Computed values

Calculations on a surface Zn atom (bonded to 3 O, and to F of the adsorbate; 1.0 Å below the adsorbate-free surface's top heavy atom; one of 3 alike) beside reacted MoF6 (split into F5MoO (with O from the slab, on Zn) and F (on Zn)) on bare wurtzite ZnO(10-10) (coverage 0.75 per nm²) with PBEsol ΔSCF on r²SCAN+rVV10 geometries (remark: its lab check passed, but had no case like this; its calibration, in a metal, may not carry over; other products may be lower) yield a binding energy Eb of the zinc 2p3/2 level with respect to the vacuum level of the surface without adsorbates (calibrated to one measured line) of 1026.23 eV.